Compound  System  Functional  Remark  Result
porous carbon-doped oxide (SiCOH) with a methyl-to-silicon ratio of 2:3 (Si27C18O45H54 supercell)  reaction Si-O + H2S → Si-SH + H-O of one molecule with one Si-O bond, TS, one typical site with d(Si–O) = 1.62 Å and ∠Si–O–Si = 141° before reaction, attacked Si bound to 3 O + 1 C, leaving O to 2 Si  r2SCAN+rVV10  the glass is a bond-switching model  separation between the Si under attack and the departing O 1.91 angstrom; Si–S distance (attacked atom to the molecule's S) 2.44 angstrom; interatomic distance between the reacting molecule's S and the migrating H 1.93 angstrom; interatomic distance between the departing O and the migrating H 1.02 angstrom
amorphous SiO2 of ordinary density, built by bond switching  reaction Si-O + H2 → Si-H + H-O of one molecule with one Si-O bond, at one 1.64 Å bond picked for a low transition state, with the attacked Si bonded to 4 O, and the leaving O to 2 Si at an angle of 129° to the bond, with the molecule beside it, before it reacts  r2SCAN+rVV10  the glass is a bond-switching model  separation between the Si under attack and the departing O 1.64 angstrom; Si–H distance (attacked atom to the molecule's attacking atom) 3.64 angstrom; H···H distance (attacking atom of the molecule to transferred atom) 0.75 angstrom; interatomic distance between the departing O and the migrating H 3.97 angstrom
TiSi2O6 in non-crystalline form  reaction Si-O + NH3 → Si-NH2 + H-O of one molecule with one Si-O bond, at one 1.61 Å bond picked for a low product, with the attacked Si bonded to 4 O, and the leaving O to 1 Si and 1 Ti at an angle of 159° to the bond, at the transition state  r2SCAN+rVV10  a learned potential made the glass; other bonds change too; the highest of 3 saddles  separation between the Si under attack and the departing O 3.21 angstrom; Si–N distance (attacked atom to the molecule's N) 1.72 angstrom; interatomic distance between the reacting molecule's N and the migrating H 1.47 angstrom; interatomic distance between the departing O and the migrating H 1.07 angstrom
B-doped silica glass with B/Si = 4/15 (simulated as Si30B8O72)  reaction Si-O + HCl → Si-Cl + H-O of one molecule with one Si-O bond, transition state of the reaction at one 1.62 Å bond chosen for a low-energy saddle point, where the Si under attack has 4 O neighbours and the leaving O has 2 Si, its other bond lying at 127° to this one  r2SCAN+rVV10  the glass is a bond-switching model  separation between the Si under attack and the departing O 1.78 angstrom; Si–Cl distance (attacked atom to the molecule's Cl) 2.45 angstrom; interatomic distance between the reacting molecule's Cl and the migrating H 1.85 angstrom; interatomic distance between the departing O and the migrating H 1.04 angstrom